| Compound | Space group | Functional | Formation energy [eV/atom] |
|---|---|---|---|
| Hf3Ta7C6 | Pm | r2SCAN | -0.8 |